Within r2SCAN+rVV10, MnTe₄Zn₃ [P4̄3m] is found to have a theoretical density of 5.47 g/cm^3, an E_compound − E_competing phases of 15 meV atom⁻¹ and a crystal binding energy relative to isolated atoms of 2.84 eV atom⁻¹.
baddeleyite-type titanium dioxide [P2₁/c] was studied in DFT (r2SCAN), where its theoretical density equals 4.57 g/cm^3, its E_compound − E_competing phases equals 41 meV atom⁻¹ and its crystal binding energy relative to isolated atoms equals 6.74 eV atom⁻¹. Experiment gives it a density of 4.72 g/cm³ (akaogiite). Experiment gives TiO2 (rutile, P42/mnm) a cohesive energy of 6.5805 eV per atom (0 K).
Mg3MnS4 [Cmmm] was studied in DFT (r2SCAN), where its theoretical density equals 3.02 g/cm^3, its E_compound − E_competing phases equals 19 meV atom⁻¹ and its crystal binding energy relative to isolated atoms equals 4.04 eV atom⁻¹.
Ga3Te2Se [C2/m] was studied in DFT (r2SCAN), where its theoretical density equals 4.90 g/cm^3 and its E_compound − E_competing phases equals 18 meV atom⁻¹.
Within r2SCAN+rVV10, BrCl₅Y₂ [Pm] is found to have a theoretical density of 3.70 g/cm^3, an E_compound − E_competing phases of 9 meV atom⁻¹ and a crystal binding energy relative to isolated atoms of 4.68 eV atom⁻¹.
CrCsO₂ [Fdd2] was studied in r2SCAN+U, where its theoretical density equals 4.94 g/cm^3, its E_compound − E_competing phases equals 162 meV atom⁻¹ and its total DOS at the Fermi energy equals 0.07 per eV per atom.
KO₅RbSrW [Ama2] was studied in DFT (r2SCAN), where its theoretical density equals 4.83 g/cm^3, its E_compound − E_competing phases equals 65 meV atom⁻¹ and its crystal binding energy relative to isolated atoms equals 5.28 eV atom⁻¹.
Within r2SCAN+U, brannerite-type zinc metavanadate [C2/m] is found to have a theoretical density of 4.37 g/cm^3 and an E_compound − E_competing phases of 1 meV atom⁻¹. In the lab, ZnV2O6 (C2) shows a density of 4350 kg/m³.
Within DFT (r2SCAN), LiYCuZn [P4/nmm] is found to have a theoretical density of 5.20 g/cm^3, a crystal binding energy relative to isolated atoms of 2.88 eV atom⁻¹ and a total DOS at the Fermi energy of 0.601 per eV per atom.
rubidium ferrite [I4̄2d] was studied in DFT (PBE), where its theoretical density equals 4.17 g/cm^3, its E_compound − E_competing phases equals -124 meV atom⁻¹ and its crystal binding energy relative to isolated atoms equals 4.49 eV atom⁻¹.
Within r2SCAN+U, F₆FeZr [P1̄] is found to have a theoretical density of 3.51 g/cm^3 and an E_compound − E_competing phases of 20 meV atom⁻¹.
Within vdW-DF2, (C2H8N)2(Br2)Br2 [C2/m] is found to have a theoretical density of 2.03 g/cm^3.
IIrTe [P3m1] was studied in r2SCAN+rVV10, where its theoretical density equals 8.86 g/cm^3, its E_compound − E_competing phases equals 58 meV atom⁻¹ and its crystal binding energy relative to isolated atoms equals 4.05 eV atom⁻¹.
Within DFT (r2SCAN), manganese oxyhydroxide [Pc] is found to have a theoretical density of 4.46 g/cm^3, an E_compound − E_competing phases of 28 meV atom⁻¹ and a crystal binding energy relative to isolated atoms of 4.49 eV atom⁻¹. Experimentally, MnO(OH) (manganite, P21/c) has a density of 4.33 g/cm³ (given as specific gravity).
As₂Rh₃TeTi₃ [Imm2] was studied in DFT (r2SCAN), where its theoretical density equals 7.63 g/cm^3, its crystal binding energy relative to isolated atoms equals 5.13 eV atom⁻¹ and its total DOS at the Fermi energy equals 0.574 per eV per atom.
vanadium pentoxide [C2/m] was studied in DFT (r2SCAN), where its theoretical density equals 3.31 g/cm^3, its E_compound − E_competing phases equals 45 meV atom⁻¹ and its crystal binding energy relative to isolated atoms equals 5.79 eV atom⁻¹. Experimentally, V2O5 (Pmmn) has a cohesive energy of 5.6292 eV per atom (0 K). Experimentally, V2O5 (orthorhombic, Pmmn) has a density of 3.36 g/cm³.